Computed values

crystal	case	functional	remark	result
a shorted capacitor of wurtzite GaN (0001) between IrO2-ended SrIrO3(001) electrodes	8 cation planes thick, cubic perovskite SrIrO3 strained to fit the film, single domain	PBEsol on r²SCAN+rVV10 geometries	not checked against measurements; an electrode reconstructed; an interface reacted; sensitive to spin	out-of-plane E-field in the film (negative if depolarizing) -0.9 MV/cm
rupture of the Si–O bond of Si(OSiH$_3$)$_3$-OH (a molecular model of SiO$_2$) by H$_2$PO$_4$⁻-assisted water attack in aqueous medium	microsolvated by 3 extra waters, 1 mol/L etchant, associative route	ωB97M-V/SMD//B3LYP-D4	this method missed its lab check	ΔE‡_elec(gas) contribution to ΔG‡ (25 °C) -97.3 kJ/mol; implicit solvation term in ΔG‡ (25 °C) 85.2 kJ/mol; zero-point correction to the Gibbs free energy barrier at 25 °C 3.7 kJ/mol; ΔH$_{therm}$ contribution to ΔG‡(25 °C) -5.2 kJ/mol; contribution of the entropy of activation to ΔG‡ at 25 °C (−TΔS‡) 69.7 kJ/mol
surface decomposition of CH$_2$CH(CH$_2$)NH$_2$* to CH$_2$CH(CH$_2$)NH* + H* on the Al termination of NiAl(100)	-	harmonic transition-state theory on r²SCAN+rVV10//rev-vdW-DF2	the same calculation in rev-vdW-DF2 missed its lab check on barriers	log₁₀ of the forward rate constant k$_f$ (s⁻¹) at 200 °C 0.1; log₁₀ of the forward rate constant k$_f$ (s⁻¹) at 300 °C 2.4; log₁₀ of the forward rate constant k$_f$ (s⁻¹) at 400 °C 4.0; log10(k$_{rev}$/s⁻¹) at 300 °C, per site at unit coverages -6.7
amorphous gallium zinc oxide with an atomic Ga:Zn ratio of 5:1	O atom (bonded to 3 Ga; 2.27 Å from the defect) at an O vacancy (charge 0; the missing O was bonded to 3 Ga; nearest metals Ga at 1.5 Å, Ga at 1.5 Å, Ga at 2.4 Å, Ga at 2.9 Å and Ga at 3.3 Å)	LAK on r²SCAN geometries	such values missed their lab check; a learned potential made the glass	¹⁷O QCC (C_Q) 4.10 MHz